crystal; space group; system; theory; remark; result
corundum (Al₂O₃); -; Re_Al, net spin moment: 3 μB for charge +1, 2 μB for charge 0; DD-r²SCAN; such barriers missed their lab check, and real ones can be far lower; Marcus electron-capture barrier, q = +1 2.26 eV
C; Fd-3m; N on C's site next to a vacancy of C, net spin 2 μB at charge -1 and 1 μB at charge -2; DD-r²SCAN; such barriers missed their lab check, and real ones can be far lower; Marcus electron-capture barrier, q = -1 0.36 eV
MgO; Fm-3m; Cr on Mg's site, net spin 3 μB at charge +1 and 4 μB at charge 0; HSE06; such barriers missed their lab check, and real ones can be far lower; "Marcus electron-capture barrier, q = +1 0.02 eV; classical activation energy for hole capture at charge 0, from the CC diagram 1.57 eV; Marcus hole-capture barrier, q = 0 1.15 eV"
w-AlN; -; Os_Al, net spin moment: 0 μB for charge +1, 1 μB for charge 0; DD-r²SCAN; such barriers missed their lab check, and real ones can be far lower; "Marcus electron-capture barrier, q = +1 1.50 eV; Marcus hole-capture barrier, q = 0 2.40 eV"
Si-I; -; B_Si-Pt_Si associate, net spin moment: 1 μB for charge 0, 0 μB for charge -1; r²SCAN; such barriers missed their lab check, and real ones can be far lower; "Marcus electron-capture barrier, q = 0 0.07 eV; Marcus hole-capture barrier, q = -1 0.71 eV"
monoclinic Ga₂O₃; -; K_Ga, Ga site, CN = 6 (O), d_avg = 2.00 Å, M = 1 μB (q = +1), 0 μB (q = 0); HISS; "the same atoms are lower as another defect; the host also self-traps holes; such barriers missed their lab check, and real ones can be far lower"; Marcus hole-capture barrier, q = 0 0.02 eV
4H-SiC; P6₃mc, #186; B_C-Hᵢ associate, quasi-cubic C site, spin moment 1 μB in charge state -1 and 0 μB in charge state -2; DD-r²SCAN; "one charge is never the lowest (negative U); the pair isn't bound at some charges; one vibration describes it poorly; from an extrapolated curve; such barriers missed their lab check, and real ones can be far lower"; Marcus electron-capture barrier, q = -1 0.01 eV
zinc-blende GaAs; F-43m; Os on Ga's site, net spin 0 μB at charge +1 and 1 μB at charge 0; HSE06; such barriers missed their lab check, and real ones can be far lower; "Marcus electron-capture barrier, q = +1 0.31 eV; classical activation energy for hole capture at charge 0, from the CC diagram 0.66 eV; Marcus hole-capture barrier, q = 0 0.54 eV"